First-principles data

With PBE, we obtain for ordered Ge0.25Si0.75C (P3m1, #156) (at 5 gigapascals) a directionally averaged hole effective mass (harmonic mean) of 0.627 mₑ.
With PET-OMat-S (machine-learned potential), we obtain for the magnesium zinc oxide Mg2ZnO3 (P3m1, #156) (-2.4% (0001) biaxial strain) an elastic strain energy of 9.090 meV atom⁻¹ and a mean in-plane stress σ∥ (positive = tensile) of -5.158 GPa.
Calculations on the zirconium cobalt nickel silicide Zr3CoNi4Si4 (Pm, #6) with PET-OMat-S (machine-learned potential) yield an arithmetic mean of the Voigt and Reuss shear moduli of 67.84 GPa, a Hill-averaged Young's modulus of 178.4 GPa, a Poisson's ratio (Voigt–Reuss–Hill average) of 0.315, a longitudinal sound velocity vl (polycrystalline) of 6.136 km/s, an isotropic aggregate VS of 3.187 km/s and a θD from the mean sound velocity of 439.8 K.
Calculations on the Ni-Al compound Ni3Al4 (C2/m, #12) with revPBE yield a density of states N(E) averaged over approximately EF ± 0.2 eV of 0.498 states/eV per atom.